DFT results

LaSBr in Pmmn, No. 59 (lattice fixed to that of DySBr) was studied in rVV10 (remark: without LO-TO splitting), where its highest optical phonon frequency at Γ equals 296 cm^-1. Within LDA, WC-type NbN is found to have a DOS within ~0.2 eV of EF of 0.131 states/eV per atom. HgZn4STe4 in R3m was studied in r²SCAN, where its cell parameter a equals 4.287 Å, its c-axis lattice parameter equals 52.76 Å, its density equals 5.960 g/cc and its average nearest-neighbor distance equals 2.577 Å. TlYGeI6 in P312, No. 149 was studied in SevenNet-l3i5 (machine-learned potential), where its ΔEf equals -1.01 eV per atom. In2La2TeSe3 in Pm, No. 6 was studied in GGA-PBEsol, where its V/N equals 26.6 Å^3/atom. KAgSbCl6 in C2 was studied in PET-MAD-S 1.6 (machine-learned potential), where its bulk modulus B equals 16 GPa. SnCuHf in P-6m2, No. 187 was studied in r²SCAN, where its cell parameter a equals 4.409 Å, its c-axis lattice parameter equals 6.547 Å, its density equals 10.87 g/cc and its average nearest-neighbor distance equals 2.693 Å. Within MS-PBEl, Al5CuAg4 in P4/mmm, No. 123 (lattice fixed to that of Ru4CuAl5) is found to have a calculated band-gap energy of 0.00 eV. Within GGA-PBEsol, Ga2B2AsBi3 in C2 is found to have a ΔEf of 0.36 eV per atom. Within r2SCAN+D3(BJ), AuN2Te in P-1, No. 2 (remark: doubtful) is found to have a conduction-band effective mass of 0.74 m₀. Within PET-MAD-S 1.6 (machine-learned potential), FrAgF5 in C2/m (-1% biaxial strain in the (010) plane) is found to have a V/N of 18.1 Å^3/atom. HfBi2CaO6 in R3, No. 146 (-3.6% biaxial strain parallel to (0001), zero out-of-plane strain) was studied in GGA-PBEsol (remark: without LO-TO splitting), where its highest optical phonon frequency at Γ equals 694 cm^-1. L12 Ni3Ge was studied in rev-vdW-DF2, where its DOS within ~0.2 eV of EF equals 0.611 states/eV per atom and its mean carrier speed at the Fermi energy equals 1.419 10⁵ m/s. SnAg2MgSSe3 in Cm, No. 8 was studied in r²SCAN, where its V/N equals 26.5 Å^3/atom. TiWTaC3 in R3, No. 146 was studied in r²SCAN, where its DOS within ~0.2 eV of EF equals 0.858 states/eV per atom, its orientationally averaged unscreened plasma frequency equals 4.447 eV, its intraband plasma frequency ωp (E ∥ ab) equals 4.690 eV, its intraband plasma frequency ωp (E ∥ c) equals 3.917 eV, its mean ρ0 × λ over crystal directions equals 7.833 10⁻¹⁶ Ω m² and its in-plane ρλ product equals 7.283 10⁻¹⁶ Ω m². Within GGA-PBEsol, ZnIn5 in C2/m, No. 12 is found to have a V/N of 23.8 Å^3/atom. Within HSE, SnPb2S2Te in P-3m1, No. 164 (at p = 4 GPa) is found to have a calculated minimum direct band gap of 0.308 eV. Within HSE06+D3(BJ), In3GaTe2SeS in Cm is found to have a calculated minimum direct band gap of 1.136 eV. Within r²SCAN, Sr2Cu in I4/mmm (on the lattice of Sr2Au) (remark: doubtful) is found to have a DOS within ~0.2 eV of EF of 0.906 states/eV per atom and a mean carrier speed at the Fermi energy of 4.227 10⁵ m/s. HfScBa2O6 in Fm-3m, No. 225 was studied in GGA-PBEsol, where its V/N equals 14.3 Å^3/atom. SnGe12Si3 in P3m1, No. 156 was studied in r²SCAN, where its frequency of the lowest Γ-point optical mode (negative values denote imaginary frequencies) equals 33.86 cm^-1. Within PET-OMAD-S (machine-learned potential), AlZr2Sc in I-4m2, No. 119 is found to have a V/N of 20.5 Å^3/atom. Nb3B2 in P4/mbm was studied in HISS, where its DOS within ~0.2 eV of EF equals 0.204 states/eV per atom. HfVTi2N4 in Pmm2 was studied in r2SCAN+D3(BJ)+SOC, where its ΔEf equals -1.70 eV per atom. Pb5C4Ge in Cm, No. 8 was studied in PET-OMAD-S (machine-learned potential), where its VRH shear modulus G equals 38.80 GPa, its E_Hill equals 99.35 GPa, its νH equals 0.280, its longitudinal sound velocity vl (polycrystalline) equals 3.678 km s⁻¹, its S-wave velocity of the polycrystalline material equals 2.032 km s⁻¹ and its elastic Debye temperature θD equals 246.6 K. SnCu2MgTe3Se in Cm, No. 8 was studied in rMGGAC, where its calculated minimum direct band gap equals 0.679 eV. Within HSE03+SOC, NiW3Ta2 in R-3m, No. 166 is found to have a DOS within ~0.2 eV of EF of 0.938 states/eV per atom. Within PET-OMat-S (machine-learned potential), PbGe5Si2 in P3m1, No. 156 (remark: without LO-TO splitting) is found to have a highest optical phonon frequency at Γ of 440 cm^-1. Within GGA-PBEsol, HfZnN2 in I-42d, No. 122 is found to have a ΔEf of -0.96 eV per atom. Within LDA, Zn3Pd2Sc3Si in P-62m, No. 189 is found to have a V/N of 16.1 Å^3/atom. IrNbTa2 in Fm-3m, No. 225 was studied in r²SCAN (remark: without LO-TO splitting), where its highest optical phonon frequency at Γ equals 239 cm^-1. MoSiGe in P3212, No. 153 (ε_biax = -0.75% in the (0001) plane) was studied in r²SCAN, where its frequency of the lowest Γ-point optical mode (negative values denote imaginary frequencies) equals 156.0 cm^-1.